Computed values

When K₃Mo₂OBr₁₀ (I4/mmm, No. 139) is calculated with GGA-PBEsol, the volume is 30.2 Å³ per atom.
We ran PET-OMat-S (machine-learned potential) on V₂ZrSnH₂ (Pmm2, No. 25) (remark: doubtful) and found that its volume is 12.5 Å³ per atom.
We ran GGA-PBEsol on ordered Mg₀.₂₅Cd₀.₂₅Zn₀.₅O (P3m1, No. 156) and found that its lattice constant a is 3.312 Å, its lattice constant c is 21.68 Å, its density is 5.344 g/cm³, its mean distance to the nearest neighbour is 1.991 Å, its shortest distance from Mg to its first shell of neighbours is 1.959 Å and its longest distance from Mg to its first shell of neighbours is 1.995 Å.
When NbZrO₄ (P4̄m2, No. 115) is calculated with r²SCAN, the density of states within about 0.2 eV of the Fermi level is 0.648 states/eV per atom.
When Be2C (Fm-3m) (+2.4% biaxial strain in the (110) plane, other dimensions held) is calculated with SevenNet-l3i5 (machine-learned potential), the energy relative to the unstrained cell is 15.02 meV/atom and the mean in-plane stress, positive in tension is 13.90 GPa.
We ran GGA-PBE on LiMg2 (P63/mmc) (-2% uniaxial strain along [0001]) (remark: doubtful) and found that its density of states within about 0.2 eV of the Fermi level is 0.383 states/eV per atom.
When Al3PAsSb (P3m1) is calculated with GGA-PBE, the lowest optical phonon at the zone centre (negative if imaginary) is 55.43 cm⁻¹.
When ordered LiTa₀.₅Nb₀.₅O₃ (R3, No. 146) (at 4.5 GPa) is calculated with GGA-PBEsol (remark: doubtful: the result may have an error that comes from the set-up or the analysis), the mean electron effective mass is 1.32 electron masses.